Calculated properties

1. Ba-Ca-Sn compound BaCaSn4 (P-3m1): r2SCAN density ρ 5.46 g cm⁻³, decomposition energy (negative if stable) 39 meV/atom, E_coh per atom 3.44 eV/atom, density of states at the Fermi level 0.07 per eV per atom
2. strontium aluminum ruthenium oxide (Sr2AlRuO6) (Fm-3m), (110) face: r2SCAN surface energy γ 1.49 J m-2
3. MnRuO3(SO4) (P-1): r²SCAN+U+rVV10 density ρ 4.32 g cm⁻³, decomposition energy (negative if stable) 62 meV/atom, density of states at the Fermi level 0.10 per eV per atom
4. cobalt iridium oxide (Co2IrO4) (P-3m1): r²SCAN+U density ρ 8.15 g cm⁻³, decomposition energy (negative if stable) 147 meV/atom, density of states at the Fermi level 0.40 per eV per atom
5. LaHg2 (P63/mmc), (11-21) surface: r2SCAN surface energy γ 0.79 J m-2
6. nickel cobalt iridium oxide (NiCoIr2O6) (Pmn21): r²SCAN+U total magnetic moment per atom 0.00 μB/atom
7. zinc iron gallium oxide (Zn6FeGaO9) (P63/mmc): r²SCAN+U site magnetic moment (max.) 3.73 μB, magnetisation μ0M 0.00 T, energetic preference for ferromagnetism over the lowest-lying alternative ordering -265 meV per magnetic atom
8. magnesium nickel ruthenium oxide (MgNiRuO4) (Imma): r²SCAN+U modulus of elasticity in shear 57 GPa, modulus of elasticity 154 GPa
9. zinc nickel chromium telluride (ZnNiCr4Te8) (F-43m): r2SCAN (remark: the magnetic order is undecided) site magnetic moment (max.) 3.12 μB, magnetisation μ0M 0.34 T, unsigned degree of spin polarisation at EF 65 %, energetic preference for ferromagnetism over the lowest-lying alternative ordering 1 meV per magnetic atom
10. chalcopyrite ZnSnAs2 (I-42d), (213) surface: r²SCAN+rVV10 (remark: may be polar) surface energy γ 0.94 J m-2
11. calcium zinc oxide (CaZn2O3) (Pnma): r2SCAN atomic volume 12.7 A^3/atom
12. Ni-Cu compound Ni4Cu (R-3m), double counting: fixed, bands: pbesol, kelvin: 600: PBEsol+DMFT at 600 K with a fixed double counting, paramagnetic DMFT gap in the paramagnetic phase 0.0 eV, mass enhancement m*/m from DFT+DMFT 1.98, Sommerfeld coefficient γ per formula unit from DMFT 77.4 mJ/(mol K²), largest dynamically screened local magnetic moment along a single axis in the paramagnetic phase (DMFT) 0.31 μB, maximum root-mean-square z component of the instantaneous local moment in DMFT 1.04 μB
13. Mn-Pd-Ga compound MnPdGa (I4mm): r2SCAN formation energy -0.44 eV/atom
14. AcS2 (C2/m): derived from DFT (r²SCAN) band gap of the r2SCAN starting point for G0W0 0.94 eV
15. BiPdO3 (C2/c): r²SCAN+U+rVV10 atomic volume 12.8 A^3/atom
16. iron gallium germanide (Fe3GaGe2) (P6/mmm): r2SCAN calculated electronic band gap 0.00 eV
17. Ba2Y2S5 (C2/m): r2SCAN formation energy -2.38 eV/atom
18. Ce-Ni compound CeNi2 (Fd-3m), (331) face, spin-restricted: r2SCAN WF 2.90 eV
19. LaYGa2O6 (C2/c): r2SCAN total magnetic moment per atom 0.00 μB/atom
20. TaO2 (Immm): r²SCAN+rVV10 decomposition energy (negative if stable) 4 meV/atom
21. AlGe5Bi2 (Pm): r²SCAN+rVV10 atomic volume 25.7 A^3/atom
22. strontium silver fluoride (SrAg2F8) (P4/mcc): r2SCAN density ρ 4.19 g cm⁻³, decomposition energy (negative if stable) -48 meV/atom, E_coh per atom 3.35 eV/atom
23. U-Ru-Ir compound URuIr2 (P4/mmm): the RPA on the volume (on r²SCAN's orbitals) RPA equilibrium volume 16.17 A^3/atom
24. scandium beryllium carbide (Sc2Be3C3) (P63/mmc): HSE06 calculated smallest direct gap 2.11 eV